## bare α-quartz SiO2(0001), closed by siloxane bridges, band of the antisymmetric Hf-N stretch of N bonded to two C and Hf (mixed with the rock of CH3 bonded to C; 2 modes per cell) at the reacting site after the step Hf(NEtMe)4 → Hf(NEtMe)3* + NEtMe*, 1.4 nm² cell
r²SCAN+rVV10 results
remark: such values missed their lab check in r2SCAN+rVV10; the product may have lower forms
position of the band's lowest-lying mode in the harmonic approximation: 564 cm-1
harmonic vibrational frequency of the band's highest mode: 575 cm-1

## amorphous 1:4:1 indium-gallium-zinc oxide, Ga atom (neighbours O at 1.86, 1.87, 1.95 and 2.17 Å; H at 1.75 Å; nearest metal Ga at 2.93 Å; 1.75 Å from the defect) at an O vacancy holding one H (charge +1; as H on metal; the missing O was bonded to 1 In, 1 Ga and 1 Zn; nearest metals Ga at 1.9 Å, In at 2.2 Å, Zn at 2.2 Å, Ga at 3.4 Å and Ga at 3.6 Å)
r²SCAN ΔSCF results
remark: not checked against measurements; a learned potential made the glass; without the cell's charged background, about 0.2 eV higher per unit of positive charge
Ga 2p core-level shift (CLS) from the mean Ga binding energy in the pristine film: 0.43 eV